Calculated properties

compound	space group	case	functional	remark	result
methylated amorphous SiO2 (a model of SiOCH), with 2.8 Si-CH3 and 1.4 OH per nm²	-	reaction O-H* + Ru(dmpd)2 → O-Ru(dmpd)* + Hdmpd (Ru(dmpd)2 = bis(2,4-dimethylpentadienyl)ruthenium) at a full inhibitor layer of bis(dimethylamino)dimethylsilane (bound by SiMe2(NMe2)2 + H* → SiC4H12N* + C2H7N; 0.7 per nm²), 1.45 nm² cell, gas at 10 Pa	transition-state theory on rev-vdW-DF2//r2SCAN+rVV10	not checked against measurements; a higher saddle may lie on the way; from a constrained structure, not a true saddle; one patch of a glass that a learned potential made; the slab may have a lower form; the true top may be higher; with estimated vibrations	activation energy for reaction out of the adsorbed state from the Arrhenius equation at 250 °C 2.88 eV; decadic logarithm of the rate coefficient in s⁻¹ for reaction out of the adsorbed state at 250 °C -13.3; log10(k_−1/s⁻¹) for the reverse step at 250 °C 9.9; log10 of the reactive uptake coefficient at 250 °C -27.1
reaction of adsorbed cyclo[CH(O)CHCHCHCHCH] with adsorbed O to adsorbed cyclo[CCHCH(O)CHCHCH] and OH on Rh(211)	-	-	harmonic transition-state theory on rev-vdW-DF2	this method missed its lab check on barriers; a lower minimum lies just before the saddle	log10 of the forward rate constant in site⁻¹ s⁻¹ at 200 °C and unit coverages 3.5; log10 of the forward rate constant in site⁻¹ s⁻¹ at 300 °C and unit coverages 5.2; log10 of the forward rate constant in site⁻¹ s⁻¹ at 400 °C and unit coverages 6.3
a-InGaZnO (In:Ga:Zn = 2:2:1)	-	Ga atom (bonded to 4 O at 1.81 to 1.88 Å), undefected host, quenched structure no. 3	r²SCAN	such values missed their lab check; a learned potential made the glass	⁷¹Ga NMR quadrupolar coupling parameter C_Q -21.5 MHz; EFG asymmetry parameter η 0.27
Sr₃Rh₈B₆	No. 69	relaxed using the r2SCAN functional, a the shortest axis and c the longest	r²SCAN	-	ballistic conductance per unit area across the (111) plane 0.340 ×10¹⁵ S/m²
isolated neutral Mg–Y atom pair	-	most stable electronic state found, E = 0 for the dissociated atoms	scalar-relativistic ωB97M-V	not checked against measurements	energy relative to the separated atoms at R = 0.2 Å 8861.2 eV; energy relative to the separated atoms at R = 0.25 Å 5514.1 eV; energy relative to the separated atoms at R = 0.3 Å 3594.9 eV; energy relative to the separated atoms at R = 0.35 Å 2457.5 eV; energy relative to the separated atoms at R = 0.4 Å 1755.4 eV; energy relative to the separated atoms at R = 0.45 Å 1297.9 eV
Ti-site co-substituted SrTiO₃ perovskite (1 Ga + 1 Ta, 8-f.u. cell)	-	lowest arrangement found, stress-free, space group R3, pseudocubic axes a ≤ b ≤ c	r2SCAN+rVV10	not checked against measurements	unit-cell edge length a 3.908 Å; lattice constant b 3.908 Å; lattice constant c 3.908 Å; cell volume divided by the number of formula units 59.66 Å^3; mean octahedron–anion–octahedron bond angle 170.6 °; largest deviation of α, β or γ from 90° 0.1 °
C in place of one Si atom 0.3 Å below the Si-terminated C49-TiSi2(021) surface	-	axes a < c < b, C relaxes off the site	rev-vdW-DF2	this method missed its lab check on pure metals; the real surface would probably be partly covered by its own adatoms	ΔEf(C_Si) vs. CH₄(g) − 2 H₂(g) and solid Si 2.82 eV; ΔE_seg (this site minus the equivalent site at 5.1 Å depth) -1.22 eV
HfO₂ with an amorphous structure	-	one Kr atom, energetically preferred site in one glass model, centered 1.94 Å from the nearest atom of the unperturbed network, closest approach Kr–O at 2.70 Å	r2SCAN+rVV10	not checked against measurements; a learned potential made the glass; bonds of the glass change	solution energy (relative to the free gas, negative if bound) 2.22 eV; zero-point energy correction to the solution energy 0.03 eV
bare TiN(100)	-	tetrakis(dimethylamido)zirconium adsorbed, 1.16 nm² cell	transition-state theory on r2SCAN+rVV10	not checked against measurements	Arrhenius desorption activation energy of the intact molecule at 250 °C 3.08 eV; log10 A (s⁻¹), molecular desorption, 250 °C 23.9; log10(k_des/s⁻¹) for molecular desorption at 150 °C -12.9; log10(k_des/s⁻¹) for molecular desorption at 250 °C -5.8; log10(k_des/s⁻¹) for molecular desorption at 350 °C -1.1; log10(k_des/s⁻¹) for molecular desorption at 450 °C 2.3
antipolar orthorhombic (Pbca) ZrO2 with In on 12.5% of the cation sites and compensating vacancies on 3.12% of the O sites	-	stress-free, one quasi-random Zr28In4O62 cell	r2SCAN+rVV10	not checked against measurements	minimum pseudocubic lattice parameter 5.057 Å; intermediate-length cell edge in the pseudocubic setting 5.110 Å; longest pseudocubic lattice parameter 5.256 Å
the gas-phase dissociative ionization e⁻ + ZnMeEt → ZnMe + C2H5⁺ + 2 e⁻	-	-	r2SCAN-D4//ωB97X-D3(BJ)	not checked against measurements	thermochemical threshold Eth(0 K) 10.93 eV
InGaZnO₄	No. 10	Ga vacancy, ordered cation arrangement, most stable geometry at each charge q	r²SCAN	a doubtful state; not checked against measurements	(3−/0) charge transition level above the VBM 0.66 eV; linear pressure coefficient of ε(0/-3) − E_VBM -1 meV/GPa; d(EC − ET)/dp, 0/-3 level 21 meV/GPa